First-principles data

Ni4PtFe3 [R-3m], Fe_Pt⁰ defect, 32-atom supercell by DFT (r2SCAN) → average outward breathing displacement of the defect's nearest neighbours -0.040 Å, max. displacement of host atoms 0.051 Å
Pd5CuAs [P4/mmm], neutral Pd-on-Cu antisite, 28-atom cell by DFT (r2SCAN) → average outward breathing displacement of the defect's nearest neighbours 0.026 Å, max. displacement of host atoms 0.028 Å
ordered MgGa0.5Al1.5O4 [R3m], Al_Mg⁰ defect (6-fold site), 56-atom supercell by DFT (r2SCAN) → average outward breathing displacement of the defect's nearest neighbours -0.116 Å, max. displacement of host atoms 0.127 Å
FeMnSi2 [P4/mmm], V_Fe⁰ defect, 32-atom supercell by DFT (r2SCAN) (remark: doubtful) → average outward breathing displacement of the defect's nearest neighbours -0.041 Å, max. displacement of host atoms 0.041 Å
AlYLa14 [P4/mmm], V_La⁰ defect (site 3 of 5), 32-atom supercell by DFT (r2SCAN) → average outward breathing displacement of the defect's nearest neighbours -0.096 Å, max. displacement of host atoms 0.244 Å
AlIn5As6 [P31m], V_As⁰ defect (site 3 of 3), 36-atom supercell by DFT (r2SCAN) → average outward breathing displacement of the defect's nearest neighbours -0.166 Å, max. displacement of host atoms 0.543 Å
Sc2PdZn5 [P21/m], neutral Pd vacancy, 32-atom cell by DFT-PBEsol → average outward breathing displacement of the defect's nearest neighbours -0.203 Å, max. displacement of host atoms 2.138 Å
AlAuS2 [P42/m], V_S⁰ defect, 32-atom supercell by DFT (r2SCAN) → average outward breathing displacement of the defect's nearest neighbours -0.199 Å, max. displacement of host atoms 0.748 Å
GaBa [I4/mmm], V_Ga⁰ defect, 64-atom supercell by DFT (r2SCAN) → average outward breathing displacement of the defect's nearest neighbours 0.017 Å
InGaAs2 [I-42m], neutral As vacancy (next to 1 Ga and 3 In), 32-atom cell by DFT (r2SCAN) → average outward breathing displacement of the defect's nearest neighbours -0.191 Å, max. displacement of host atoms 0.709 Å
Cr2PbK2O8 [R-3m], V_O⁰ defect (site 2 of 2), 26-atom supercell by DFT (r2SCAN) → average outward breathing displacement of the defect's nearest neighbours 0.969 Å, max. displacement of host atoms 0.972 Å
AlNi6Zr [P4/mmm], V_Ni⁰ defect (next to 4 Al and 8 Ni), 32-atom supercell by DFT (r2SCAN) → average outward breathing displacement of the defect's nearest neighbours -0.017 Å, max. displacement of host atoms 0.027 Å
Hf8C3N2 [C2/m], V_Hf⁰ defect (next to 2 C and 1 N), 26-atom supercell by DFT (r2SCAN) → average outward breathing displacement of the defect's nearest neighbours 0.081 Å, max. displacement of host atoms 0.124 Å
ordered Ga0.5Al0.5P0.5Sb0.5 [P3m1], V_P⁰ defect (site 2 of 3), 48-atom supercell by DFT (r2SCAN) → average outward breathing displacement of the defect's nearest neighbours -0.357 Å, max. displacement of host atoms 1.047 Å
WNbTa4P6 [Imm2], V_P⁰ defect (next to 2 Nb, 3 Ta and 1 W), 36-atom supercell by DFT (r2SCAN) → average outward breathing displacement of the defect's nearest neighbours -0.003 Å, max. displacement of host atoms 0.074 Å
ordered W0.75Mo0.25Se0.5Te1.5 [P-6m2], V_Te⁰ defect (site 1 of 3), 36-atom supercell by r2SCAN+rVV10 → average outward breathing displacement of the defect's nearest neighbours -0.222 Å, max. displacement of host atoms 0.259 Å
PtFeHf2Sb2 [I-42d], Fe_Sb⁰ defect, 24-atom supercell by DFT (r2SCAN) (remark: doubtful) → average outward breathing displacement of the defect's nearest neighbours -0.058 Å, max. displacement of host atoms 0.079 Å
La2Co4Ge3As [P4mm], neutral Ge-on-Co antisite (next to 2 As and 2 Ge), 30-atom cell by DFT (r2SCAN) → average outward breathing displacement of the defect's nearest neighbours 0.209 Å, max. displacement of host atoms 0.237 Å
Al2Pu [Fd-3m], V_Pu⁰ defect, 24-atom supercell by DFT-PBEsol → average outward breathing displacement of the defect's nearest neighbours 0.014 Å, max. displacement of host atoms 0.023 Å
PtPdSi [Pnma], neutral Si vacancy, 24-atom cell by DFT (r2SCAN) → average outward breathing displacement of the defect's nearest neighbours -0.011 Å, max. displacement of host atoms 0.151 Å
Y2SiMoO8 [C2], V_Y⁰ defect (site 1 of 2), 24-atom supercell by DFT (r2SCAN) → average outward breathing displacement of the defect's nearest neighbours 0.159 Å, max. displacement of host atoms 0.371 Å
Cs2Zn3S4 [Ibam], neutral S vacancy, 36-atom cell by DFT (r2SCAN) → average outward breathing displacement of the defect's nearest neighbours -0.253 Å, max. displacement of host atoms 0.347 Å
Ni14VSi [P4/mmm], v_Ni⁰ defect (site 4 of 5), 32-atom supercell by DFT (r2SCAN) (remark: doubtful) → average outward breathing displacement of the defect's nearest neighbours -0.045 Å, max. displacement of host atoms 0.086 Å
Cu3Pd4Pt [Pmma], Cu_Pt⁰ defect, 32-atom supercell by DFT (r2SCAN) → average outward breathing displacement of the defect's nearest neighbours -0.027 Å, max. displacement of host atoms 0.072 Å